Relaxed structures from a DFT study of an N vacancy near the interface of HfO2 on GaN(0001)

They can include metastable forms and reference structures, such as a clean host or a free molecule. Learned potentials proposed many of the starting structures, and made any amorphous part.

A periodic cell (Ga150H8Hf72N149O146, charge -1), relaxed in HSE06:
525
Lattice="11.037 11.47 0 -11.92 11.47 0 0.3635 -0.1144 23.3649" pbc="T T T"
N -2.521 2.628 0.097
N 2.567 4.004 0.128
N -6.585 6.418 0.134
N 4.884 6.416 0.138
N 1.837 7.049 0.149
N -1.224 7.895 0.093
N -10.48 10.276 0.123
N 1 10.285 0.095
N -5.2 11.914 0.087
N 6.287 11.914 0.078
N -2.975 14.098 0.088
N -6.147 14.881 0.089
N 5.34 14.891 0.082
N 2.13 15.484 0.121
N -1.665 19.361 0.098
N 0.578 1.619 0.201
N -0.498 4.748 0.166
N -4.471 8.658 0.212
N 7.003 8.655 0.21
N -7.308 9.37 0.222
N 4.172 9.365 0.205
N 0.145 13.113 0.158
N -0.948 16.221 0.154
N 1.404 18.522 0.164
N -3.462 5.666 0.285
N 9.336 10.949 0.333
N -2.154 10.953 0.31
N 3.235 12.49 0.335
N -3.918 17.133 0.282
N -8.252 12.476 0.374
Ga 4.37 4.6 0.738
Ga 0.556 8.458 0.7
Ga -2.65 9.1 0.732
Ga 2.812 10.633 0.736
Ga 3.933 16.074 0.73
Ga 0.115 19.921 0.709
Ga -3.097 20.567 0.727
Ga -0.74 2.939 0.839
Ga -3.926 3.818 0.788
Ga 1.262 5.29 0.823
Ga -1.636 6.137 0.843
Ga 5.844 10.098 0.845
Ga -8.675 10.621 0.776
Ga -3.436 12.341 0.792
Ga 8.049 12.34 0.792
Ga -1.191 14.414 0.818
Ga -4.376 15.284 0.79
Ga 0.816 16.758 0.809
Ga -2.091 17.601 0.832
Ga -7.918 7.639 0.908
Ga 3.546 7.635 0.909
Ga -5.633 10.096 0.852
Ga -0.342 11.434 0.944
Ga -6.527 13.124 0.873
Ga 4.959 13.131 0.856
Ga -9.671 13.699 0.917
Ga 1.815 13.705 0.895
Ga -4.839 6.887 0.961
Ga 6.626 6.884 0.961
Ga -11.809 11.414 0.995
N 4.44 4.604 2.736
N 0.521 8.437 2.69
N -2.58 9.157 2.73
N 2.76 10.709 2.712
N 4.009 16.077 2.725
N 0.072 19.886 2.714
N -3.039 20.627 2.728
N -0.796 3.029 2.804
N -3.892 3.846 2.759
N 1.357 5.358 2.784
N -1.687 6.141 2.797
N -7.895 7.647 2.833
N 3.564 7.649 2.832
N -5.64 9.996 2.807
N 5.828 9.999 2.796
N -8.742 10.69 2.769
N -0.389 11.468 2.831
N -3.452 12.257 2.754
N 8.032 12.256 2.756
N -6.539 13.035 2.807
N 4.952 13.045 2.787
N -9.649 13.756 2.848
N 1.834 13.761 2.823
N -1.248 14.507 2.784
N -4.35 15.31 2.762
N 0.913 16.815 2.77
N -2.151 17.598 2.786
N -4.804 6.885 2.862
N 6.652 6.88 2.864
N -11.849 11.437 2.891
Ga 0.995 10.207 3.348
Ga -2.573 2.559 3.418
Ga 2.691 4.093 3.422
Ga -0.39 4.83 3.432
Ga -3.443 5.619 3.442
Ga 1.777 7.157 3.44
Ga -1.222 7.934 3.418
Ga -4.325 8.692 3.432
Ga 7.128 8.689 3.419
Ga -7.41 9.443 3.416
Ga 4.053 9.444 3.404
Ga -10.492 10.161 3.432
Ga -2.161 10.937 3.406
Ga 9.311 10.933 3.416
Ga -5.204 11.767 3.434
Ga 6.272 11.767 3.426
Ga -8.307 12.474 3.417
Ga 3.181 12.483 3.39
Ga 0.064 13.253 3.446
Ga -3.019 14.03 3.412
Ga -6.129 14.831 3.404
Ga 5.365 14.836 3.394
Ga 2.259 15.561 3.402
Ga -0.84 16.3 3.415
Ga -3.909 17.083 3.439
Ga 4.457 17.833 3.439
Ga 1.358 18.601 3.405
Ga -1.697 19.388 3.388
Ga 0.507 1.771 3.476
Ga 4.87 6.367 3.454
N 0.992 10.311 5.245
N 3.186 12.515 5.334
N 5.379 14.811 5.347
N 0.499 1.773 5.413
N -2.577 2.54 5.38
N 2.694 4.093 5.377
N -0.387 4.83 5.388
N -3.444 5.62 5.388
N -6.553 6.38 5.383
N 4.877 6.385 5.402
N 1.765 7.178 5.406
N -1.193 7.926 5.394
N -4.308 8.67 5.39
N 7.125 8.664 5.374
N -7.413 9.424 5.373
N 4.041 9.419 5.359
N -10.517 10.174 5.386
N -2.144 10.942 5.359
N 9.326 10.939 5.37
N -5.211 11.727 5.376
N 6.262 11.724 5.368
N -8.315 12.478 5.367
N 0.058 13.291 5.38
N -3.023 14.017 5.376
N -6.124 14.801 5.359
N 2.271 15.57 5.359
N -0.835 16.321 5.377
N -3.923 17.085 5.391
N 1.377 18.605 5.368
N -1.706 19.377 5.358
Ga 2.276 2.29 5.993
Ga -0.818 3.057 6.044
Ga -3.89 3.831 6.001
Ga 4.462 4.594 6.007
Ga 1.365 5.375 6.034
Ga -1.671 6.143 6.031
Ga -4.779 6.892 6.018
Ga 6.652 6.89 6.019
Ga 3.525 7.657 6.048
Ga 8.883 9.164 6.026
Ga -5.643 9.932 6.011
Ga 5.795 9.934 6.002
Ga -8.746 10.689 6.002
Ga 2.739 10.729 5.957
Ga 11.096 11.447 6.002
Ga -0.374 11.491 5.959
Ga -3.445 12.218 6.014
Ga 8.02 12.22 6.016
Ga -6.544 12.997 5.977
Ga 4.945 13.012 5.965
Ga 1.841 13.77 5.964
Ga -1.263 14.544 6.029
Ga -4.352 15.29 6
Ga 4.043 16.066 5.99
Ga 0.934 16.825 6.006
Ga -2.153 17.599 6.013
Ga 3.149 19.117 6.002
Ga 0.052 19.868 6.02
Ga 0.548 8.607 6.129
Ga -2.528 9.156 6.062
N 2.281 2.251 7.938
N 4.474 4.573 7.949
N -8.747 10.669 7.949
N 2.742 10.717 7.901
N -0.392 11.508 7.91
N -6.53 12.964 7.917
N 4.944 12.976 7.903
N 1.841 13.765 7.908
N 4.048 16.056 7.932
N -0.822 3.014 8.016
N 1.362 5.272 7.987
N -1.728 6.044 7.981
N -4.794 6.879 7.978
N 6.621 6.879 7.98
N 3.419 7.623 8.015
N -2.456 9.088 8.025
N 8.874 9.155 7.984
N -5.631 9.9 7.96
N 5.773 9.9 7.95
N 11.092 11.442 7.955
N -3.439 12.181 7.967
N 8.011 12.182 7.968
N -1.255 14.541 8
N -4.342 15.27 7.951
N 7.134 15.26 7.951
N 0.931 16.819 7.974
N -2.167 17.586 7.976
N 3.14 19.104 7.964
N 0.039 19.856 7.978
Ga 0.915 10.092 8.301
Ga -8.294 12.464 8.541
Ga 3.17 12.484 8.514
Ga 5.359 14.748 8.53
Ga -6.121 14.75 8.538
Ga 2.284 15.534 8.535
Ga 0.531 1.738 8.598
Ga 2.718 4.036 8.558
Ga -0.4 4.812 8.649
Ga -3.486 5.584 8.592
Ga 4.818 6.376 8.605
Ga -4.275 8.65 8.643
Ga 7.1 8.662 8.635
Ga -7.406 9.408 8.595
Ga 3.991 9.399 8.584
Ga -2.088 10.903 8.627
Ga 9.345 10.925 8.639
Ga -5.214 11.685 8.585
Ga 6.229 11.676 8.577
Ga 0.096 13.237 8.572
Ga -3.025 13.971 8.572
Ga 8.435 13.962 8.585
Ga -0.838 16.333 8.632
Ga -3.948 17.075 8.58
Ga 4.471 17.837 8.593
Ga 1.378 18.601 8.605
Ga -1.735 19.359 8.644
Ga 0.506 21.651 8.565
Ga 1.527 7.103 8.713
Ga -1.089 7.736 8.754
N 0.912 10.132 10.354
N 3.185 12.466 10.437
N 2.756 4.017 10.5
N -3.521 5.567 10.545
N 4.014 9.404 10.546
N -5.217 11.669 10.531
N 6.245 11.659 10.524
N -8.274 12.466 10.466
N 0.124 13.23 10.546
N -3.03 13.952 10.545
N -6.112 14.721 10.465
N 5.357 14.714 10.456
N 2.316 15.507 10.473
N -3.95 17.056 10.53
N 0.493 21.662 10.5
N 0.561 1.748 10.574
N 4.865 6.349 10.571
N -4.366 8.671 10.593
N 7.101 8.673 10.59
N -7.446 9.412 10.55
N -2.102 10.924 10.594
N 9.37 10.928 10.605
N 8.434 13.936 10.559
N -0.821 16.327 10.644
N 4.432 17.823 10.559
N 1.353 18.587 10.589
N -1.739 19.349 10.602
N -0.394 4.829 10.675
N 1.793 7.073 10.735
N -1.343 7.854 10.727
Ga 2.659 10.694 11.014
Ga -4.375 15.251 11.042
Ga 2.368 2.247 11.13
Ga -0.82 3.003 11.075
Ga 4.515 4.522 11.126
Ga -4.817 6.889 11.142
Ga 6.653 6.887 11.136
Ga 0.445 8.425 11.116
Ga -8.771 10.709 11.083
Ga 4.934 12.946 11.138
Ga 1.924 13.731 11.101
Ga -1.246 14.491 11.052
Ga 7.089 15.235 11.057
Ga 4.078 15.996 11.112
Ga 1.022 16.747 11.127
Ga 0.021 19.915 11.118
Ga 1.451 5.237 11.177
Ga 3.555 7.648 11.204
Ga -0.322 11.417 11.176
Ga -3.469 12.133 11.151
Ga 7.983 12.124 11.166
Ga -6.522 12.955 11.162
Ga 3.123 19.123 11.186
Ga -1.806 6.085 11.34
Ga 8.865 9.153 11.337
Ga -5.704 9.935 11.262
Ga 5.746 9.932 11.265
Ga 11.132 11.438 11.255
Ga -2.226 17.588 11.289
Ga -2.62 9.162 11.375
O 2.493 11.006 12.818
O -0.891 2.765 12.927
H 8.85 9.243 12.892
H -2.712 9.332 12.927
O -8.974 11.008 12.869
O 4.917 12.739 12.94
O -1.325 14.264 12.905
O -4.408 15.145 12.912
O 7.058 15.12 12.928
O 4.361 15.705 12.939
O 1.623 16.737 12.938
O 2.502 2.356 13.027
O 2.054 5.214 12.99
O -5.088 6.895 12.986
O 6.405 6.876 12.984
O 0.631 8.644 12.996
O -6.555 12.733 12.965
O 2.066 13.841 12.997
O -7.123 15.687 12.955
O 0.186 20.092 12.991
O 0.332 0.07 13.127
O -2.304 6.161 13.106
O 3.401 7.863 13.104
O -5.832 9.919 13.126
O 5.644 9.912 13.132
O -0.091 11.545 13.065
O -3.617 12.085 13.078
O 7.857 12.064 13.095
O -2.662 17.711 13.064
O 2.948 19.331 13.074
Hf 1.544 7.042 13.859
Hf 0.255 13.386 13.942
Hf -3.103 13.935 13.883
Hf 8.366 13.922 13.902
Hf 1.095 18.513 13.884
Hf 0.697 1.92 13.985
Hf -5.026 5.101 14.08
Hf 3.466 12.281 14.125
Hf -5.483 16.556 14.082
Hf -6.347 8.032 14.185
Hf 5.149 8.026 14.184
Hf -8.005 12.284 14.165
Hf -10.253 10.193 14.338
Hf 1.223 10.194 14.303
Hf 2.912 15.815 14.334
Hf 3.353 4.34 14.361
O 4.708 6.026 14.625
Hf -4.598 11.075 14.596
Hf 6.878 11.068 14.625
O 4.27 17.5 14.622
O -0.047 5.991 14.679
O -0.482 17.453 14.674
Hf -2.054 6.173 15.028
O -4.682 9.006 14.992
O 6.829 8.993 14.977
O -2.941 15.567 15.034
Hf -2.49 17.657 14.999
O -2.507 4.078 15.062
O 3.075 10.454 15.145
O 1.425 12.277 15.133
O 1.484 3.396 15.212
O -8.396 10.452 15.174
O -10.052 12.264 15.156
O 1.041 14.877 15.16
O -1.458 13.293 15.334
O -1.021 1.828 15.368
O 2.408 5.916 15.419
O 3.534 13.982 15.432
O 1.975 17.383 15.411
O 1.444 8.274 15.46
O -6.341 11.842 15.547
O 5.117 11.849 15.53
O -4.171 13.187 15.501
O 7.296 13.159 15.51
O -7.942 13.98 15.464
O 1.005 19.75 15.47
O -4.051 6.287 15.577
O -4.486 17.758 15.563
O -0.159 10.162 15.771
O -5.906 15.551 15.773
O 5.575 15.551 15.767
O -0.594 21.626 15.804
O -2.945 10.731 15.866
O 8.547 10.724 15.876
O -7.199 8.371 16.12
O 4.288 8.379 16.105
O -1.796 7.941 16.226
O -2.229 19.404 16.23
Hf 0.694 4.95 16.319
Hf 0.255 16.403 16.301
Hf -3.645 8.866 16.664
Hf 7.843 8.853 16.662
Hf 10.28 11.647 16.676
Hf -1.195 11.655 16.659
Hf -5.904 13.685 16.693
Hf 5.569 13.685 16.679
Hf 4.184 10.384 16.837
O -1.944 16.733 16.843
Hf -2.108 3.132 16.903
O -1.504 5.258 16.861
Hf -7.285 10.378 16.861
Hf -2.557 14.604 16.877
Hf 2.981 7.121 16.991
Hf -9.394 13.682 17.044
Hf 2.087 13.67 17.001
Hf 2.539 18.573 17.008
Hf 0.001 8.586 17.139
O 6.232 10.166 17.122
O -5.251 10.15 17.161
Hf -0.434 20.047 17.175
O 2.436 4.345 17.347
O 4.649 5.854 17.313
O 2.003 15.792 17.311
O 4.202 17.315 17.325
Hf -4.813 5.452 17.421
Hf -5.248 16.93 17.409
O 0.725 6.595 17.496
O 0.412 12.682 17.548
O 0.299 18.045 17.481
O 0.848 1.212 17.56
O -0.104 3.614 17.618
O -4.381 14.925 17.571
O 7.092 14.913 17.571
O -0.553 15.064 17.575
O -8.368 11.981 17.715
O 3.102 11.974 17.705
O 2.064 8.893 17.849
O -4.561 7.493 17.901
O 6.894 7.504 17.896
O 1.621 20.347 17.87
O -2.117 12.91 18.014
O 9.366 12.907 18.038
O -7.499 14.288 18.111
O 3.962 14.267 18.104
O -0.841 10.195 18.165
O -1.284 21.669 18.187
O 5.682 12.383 18.34
O -5.798 12.388 18.351
O -3.274 9.573 18.67
O 8.198 9.564 18.668
Hf 3.823 4.727 18.802
O -3.074 5.782 18.83
O 4.424 9.841 18.835
Hf 3.363 16.166 18.808
Hf -1.547 17.111 18.832
O -3.51 17.291 18.805
Hf -1.107 5.618 18.86
O -7.062 9.851 18.862
O 3.065 6.714 19.062
O -1.052 7.64 19.122
Hf 6.383 10.557 19.148
O 2.608 18.156 19.082
O -1.404 19.127 19.105
Hf 0.051 2.267 19.201
Hf -5.094 10.56 19.173
Hf -0.395 13.755 19.182
O -6.056 16.312 19.245
O 5.407 16.29 19.245
O 2.114 2.769 19.339
O 1.628 14.33 19.349
Hf -7.571 12.606 19.616
Hf 3.915 12.586 19.61
O -1.844 15.221 19.623
O -1.403 3.724 19.654
Hf -3.563 7.585 19.716
Hf -8.623 8.905 19.725
Hf 2.861 8.901 19.702
Hf -4.042 19.057 19.727
Hf -1.814 10.478 19.931
Hf 9.659 10.468 19.944
O -0.068 0.561 20.313
O -0.492 12.034 20.279
O -5.03 8.91 20.438
O 6.43 8.917 20.442
O -9.136 10.691 20.374
O 2.373 10.694 20.361
O -3.544 11.637 20.429
O 7.932 11.626 20.42
O -6.188 11.527 20.743
O 5.294 11.515 20.729
O -6.364 13.966 20.703
O 5.12 13.954 20.7
O 1.359 5.123 20.806
O 1.363 7.889 20.849
O 0.885 16.619 20.882
O 0.938 19.369 20.881
O 3.906 4.702 20.958
O -2.429 8.749 20.991
O 3.452 16.16 20.957
O -2.867 20.192 20.969
O -1.418 5.905 21.073
O -7.459 7.921 21.128
O 4.005 7.915 21.123
O -1.884 17.39 21.052
O -4.594 6.454 21.183
O -0.301 9.866 21.218
Hf -5.77 15.872 21.155
Hf 5.717 15.861 21.154
O -5.049 17.928 21.189
O 0.188 2.849 21.303
Hf -0.633 7.833 21.294
O -8.967 12.948 21.318
O 2.504 12.963 21.271
O -0.294 14.316 21.285
O -3.987 14.884 21.27
O 7.496 14.873 21.277
Hf -1.058 19.292 21.291
O -0.759 21.332 21.251
Hf 2.131 3.343 21.451
Hf 2.644 6.439 21.458
Hf -4.81 12.806 21.494
Hf 6.674 12.797 21.483
Hf 1.65 14.817 21.459
Hf 2.223 17.902 21.47
Hf -10.47 11.407 21.615
Hf 1.02 11.409 21.584
Hf -1.479 3.933 21.687
Hf -1.937 15.419 21.664
Hf -5.688 8.029 22.075
Hf 5.77 8.036 22.082
H -3.202 5.786 22.66
H -1.716 10.832 22.664
H 9.806 10.836 22.689
H -7.949 12.466 22.723
H 3.541 12.493 22.686
H -3.662 17.255 22.658
